Calculated properties

When the (100) surface of Y4CON2 (I4/mmm) (ending in Y4CON2 over Y4CON2) is calculated with DFT (r2SCAN), the tensile surface stress averaged over directions is 2.5 N/m. When the (10$\bar{1}$) face of monoclinic Ba$_{2}$LaInSe$_{4}$ (P2/m, no. 10) (a half-occupied layer of BaIn termination above Se) is calculated with r²SCAN+rVV10, the tensile surface stress averaged over directions is 1.0 N/m.